Computed values

Q: What does PBE force theorem give for thiospinel MgCr2S4 (transition: Curie)?
A: The Curie-Weiss temperature by the force theorem is 76 K.

Task: estimate the PBE force theorem result for titanium iron silicide (Ti7Fe9Si2) (space group R-3m, no. 166) (transition: Curie).
Answer: Curie-Weiss temperature by the force theorem 1035 K, magnon bandwidth by the force theorem 595 meV and spin-wave stiffness by the force theorem 663 meV Å²

Q: What does PBE force theorem give for silver bismuth chromium oxide (AgBiCr2O6) (space group R3, no. 146) (transition: Curie)?
A: The Curie-Weiss temperature by the force theorem is 291 K, the magnon bandwidth by the force theorem is 92 meV and the spin-wave stiffness by the force theorem is 325 meV Å².

Task: estimate the PBE force theorem result for Cs2Mn7As4Te2 (space group Cmm2, no. 35) (transition: Curie).
Answer: Curie-Weiss temperature by the force theorem -2261 K